| Compound | Method | Remark | Shortest interfacial Br–Ti bond, adsorbate Br to surface Ti [angstrom] | d(C–N) in the adsorbate [angstrom] | d(N–Si) in the adsorbate [angstrom] | Longest Si-Br bond length in the adsorbate [angstrom] |
|---|---|---|---|---|---|---|
| SiBr3N(CH3)2 on the Si/Ti-terminated C54 TiSi2(131) surface (a < b < c setting) | rev-vdW-DF2 | some starts fell apart, so it may be short-lived | 2.75 | 1.47 | 1.69 | 2.30 |